Within PBEsol, hexagonal TaNbC₂ [P6̄, #174] (remark: doubtful: it includes the strain energy of another functional's geometry) is found to have a formation enthalpy of -0.13 eV per atom.

Within PBEsol, orthorhombic SnSeS [Imma, #74] is found to have a mean atomic volume of 24.8 A^3/atom.

Y substituting for Zr (site 3 of 3) in Hf3Zr2Sn [Pmm2] (1 in 8) was studied in PBEsol, where its substitution energy E_sub equals 0.52 eV.

Within PBE0@PBE, 4H-SiC [P6₃mc, #186] is found to have a calculated energy band gap of 3.83 eV. In experiments on it, the band gap is 3.23 eV (4H, indirect).